Computed values

Within PBE0-D3(BJ), gaseous BiH2(CF3) is found to have a Bi-H distance (centre to ligand) of 1.783 Å, a Bi-C distance (centre to ligand) of 2.310 Å, an intrinsic atomic orbital charge on the central Bi of 0.43 e and a Bader charge on the central Bi of 0.94 e.

Within PBE0-D3(BJ), gaseous BiH2(NCO) is found to have a Bi-H distance (centre to ligand) of 1.788 Å, a Bi-N distance (centre to ligand) of 2.141 Å, an intrinsic atomic orbital charge on the central Bi of 0.69 e and a Bader charge on the central Bi of 1.18 e.